First-principles data

Task: estimate the PW6B95-D3(BJ)//ωB97X-D3(BJ) result for an intermediate in the gas-phase exchange of ligands between InF3 and SiH2I2 to give InF2I and SiH2FI (S = 0, old bonds retained and new bonds formed, not on the reaction path) (remark: not checked against measurements).
Answer: enthalpy at 298 K relative to the separated reactants -77.4 kJ/mol

Q: What does PBE0-D3(BJ)//ωB97X-D3(BJ) give for the initial complex formed between IrCl3 and SiH2Cl2 in the gas phase before the oxidative-addition step that yields IrH(SiHCl2)Cl3 (spin multiplicity 3) (remark: not checked against measurements; strong spin-orbit coupling is left out)?
A: The enthalpy at 298 K relative to the separated reactants is -60.7 kJ/mol.

Task: estimate the r2SCAN-D4//ωB97X-D3(BJ) (ωB97X-V for some structures) result for the exit-channel complex of the gas-phase WOF4 + Al(CH3)2Cl → WOClF3 + Al(CH3)2F ligand exchange (singlet state) (remark: not checked against measurements).
Answer: enthalpy at 298 K relative to the separated reactants -120.5 kJ/mol

Task: estimate the ωB97M-V//ωB97X-D3(BJ) result for the reactant complex of the gas-phase protolysis Mo((CH3)3CN)2(N(CH3)2)2 + CH3CH(CH3)OH → Mo(CH3CH(CH3)O)((CH3)3CN)2(N(CH3)2) + HN(CH3)2 (singlet state) (remark: not checked against measurements).
Answer: enthalpy at 298 K relative to the separated reactants -33.8 kJ/mol

Task: estimate the ωB97M-V//ωB97X-D3(BJ) result for the reactant complex of the gas-phase ligand exchange BHBr2 + AlH3 → BH2Br + AlH2Br (singlet) (remark: not checked against measurements).
Answer: enthalpy at 298 K relative to the separated reactants -93.2 kJ/mol

Task: estimate the r2SCAN-D4//ωB97X-D3(BJ) result for the reactant complex of the gas-phase ligand exchange Rh(EtCp)(CO)2 + Al(CH3)3 → Rh(CH3)(CO)2 + Al(EtCp)(CH3)2 (singlet state) (remark: not checked against measurements).
Answer: enthalpy at 298 K relative to the separated reactants -54.5 kJ/mol

Q: What does ωB97M-V//ωB97X-D3(BJ) give for the reactant complex of the gas-phase oxidative addition RhCl(CO)2 + PH3 → RhH(PH2)Cl(CO)2 (singlet) (remark: not checked against measurements)?
A: The enthalpy at 298 K relative to the separated reactants is -142.8 kJ/mol.

Q: What does r2SCAN-D4//ωB97X-D3(BJ) (ωB97X-V for some structures) give for the exit-channel complex of the gas-phase WH2(O)F2 + BH3 → WH3(O)F + BH2F ligand exchange (singlet state) (remark: not checked against measurements)?
A: The enthalpy at 298 K relative to the separated reactants is -115.9 kJ/mol.

Q: What does ωB97M-V//ωB97X-D3(BJ) give for the product complex of the gas-phase protolysis NiCl2 + HBr → NiBrCl + HCl (triplet) (remark: not checked against measurements)?
A: The enthalpy at 298 K relative to the separated reactants is -48.6 kJ/mol.

Task: estimate the PW6B95-D3(BJ)//ωB97X-D3(BJ) result for the reactant complex of the gas-phase protolysis AlCl2F + HCl → AlCl3 + HF (singlet) (remark: not checked against measurements).
Answer: enthalpy at 298 K relative to the separated reactants -40.8 kJ/mol

Q: What does r2SCAN-D4//ωB97X-D3(BJ) give for the product complex of the gas-phase abstraction Rh(EtCp)(CO)2 + O → Rh(cyclo[C(CH2CH2)CHCHCHCH])(CO)2 + OH (triplet) (remark: not checked against measurements)?
A: The enthalpy at 298 K relative to the separated reactants is -111.9 kJ/mol.

Q: What does PW6B95-D3(BJ)//ωB97X-D3(BJ) give for an intermediate in the oxidative addition reaction RuCl2(CO)2 + N2H4 → Ru(NH2)2Cl2(CO)2 in the gas phase (on the singlet surface, new bonds made with the old ones still present) (remark: not checked against measurements)?
A: The enthalpy at 298 K relative to the separated reactants is -192.9 kJ/mol.

Task: estimate the r2SCAN-D4//ωB97X-D3(BJ) result for the initial complex formed between InF3 and HBr in the gas phase before protolytic cleavage to InBrF2 and HF (singlet state) (remark: not checked against measurements).
Answer: enthalpy at 298 K relative to the separated reactants -53.0 kJ/mol

Task: estimate the ωB97M-V//ωB97X-D3(BJ) result for the reactant complex of the gas-phase abstraction Ru(CH3)Cp(CO)2 + Cl → Ru(CH2)Cp(CO)2 + HCl (doublet) (remark: not checked against measurements).
Answer: enthalpy at 298 K relative to the separated reactants -76.9 kJ/mol

Q: What does r2SCAN-D4//ωB97X-D3(BJ) give for the initial complex formed between Zr(CH3O)3Cl and CH3OH in the gas phase before protolytic cleavage to Zr(CH3O)4 and HCl (singlet state) (remark: not checked against measurements)?
A: The enthalpy at 298 K relative to the separated reactants is -56.1 kJ/mol.

Q: What does ωB97M-V//ωB97X-D3(BJ) (ωB97X-V for some structures) give for the exit-channel complex of the gas-phase WH3(O)F + SiH4 → WH4(O) + SiH3F ligand exchange (singlet state) (remark: not checked against measurements)?
A: The enthalpy at 298 K relative to the separated reactants is -26.7 kJ/mol.

Task: estimate the PW6B95-D3(BJ)//ωB97X-D3(BJ) result for the reactant-side complex (gas-phase ligand exchange, Sc(CH3)Br2 + Al(CH3)3 → Sc(CH3)2Br + Al(CH3)2Br) (singlet state) (remark: not checked against measurements).
Answer: enthalpy at 298 K relative to the separated reactants -168.3 kJ/mol

Task: estimate the ωB97M-V//ωB97X-D3(BJ) result for the gas-phase reactant complex of Mo(N(CH3)2)4 + HCOOH -> Mo(N(CH3)2)3(HCOO) + HN(CH3)2 (protolysis) (singlet state) (remark: not checked against measurements).
Answer: enthalpy at 298 K relative to the separated reactants -39.6 kJ/mol

Q: What does PW6B95-D3(BJ)//ωB97X-D3(BJ) give for the Ga(CH3)3·CH3C(O)OH adduct preceding gas-phase protolysis to Ga(CH3C(O)O)(CH3)2 and CH4 (singlet state) (remark: not checked against measurements)?
A: The enthalpy at 298 K relative to the separated reactants is -50.2 kJ/mol.

Q: What does r2SCAN-D4//ωB97X-D3(BJ) give for the reactant-side complex (gas-phase ligand exchange, ReF6 + AlH3 → ReHF5 + AlH2F) (spin multiplicity 2) (remark: not checked against measurements; strong spin-orbit coupling is left out)?
A: The enthalpy at 298 K relative to the separated reactants is -33.8 kJ/mol.

Q: What does PBE0-D3(BJ)//ωB97X-D3(BJ) give for the reactant complex of the gas-phase protolysis TiH2F2 + H2 → TiH3F + HF (singlet) (remark: not checked against measurements)?
A: The enthalpy at 298 K relative to the separated reactants is 0.1 kJ/mol.

Q: What does ωB97M-V//ωB97X-D3(BJ) give for the reactant-side complex (gas-phase ligand exchange, CrO2Cl2 + AlI3 → CrO2ClI + AlClI2) (singlet state) (remark: not checked against measurements)?
A: The enthalpy at 298 K relative to the separated reactants is -54.5 kJ/mol.

Q: What does PBE0-D3(BJ)//ωB97X-D3(BJ) give for the reactant complex of the gas-phase protolysis TaH3Cp2 + HCl → TaH3CpCl + CpH (singlet state) (remark: not checked against measurements)?
A: The enthalpy at 298 K relative to the separated reactants is -34.4 kJ/mol.

Q: What does ωB97M-V//ωB97X-D3(BJ) (ωB97X-V for some structures) give for the reactant complex of the gas-phase reaction Mo(N(CH3)2)4 + cyclo[NHSiH2NHSiH2] → Mo(cyclo[NSiH2NHSiH2])(N(CH3)2)3 + HN(CH3)2 (singlet; second reactant: a molecular model of a silazane ring of two Si; surface modeled: silicon nitride) (remark: not checked against measurements; a structure keeps a stray imaginary mode)?
A: The enthalpy at 298 K relative to the separated reactants is -41.1 kJ/mol.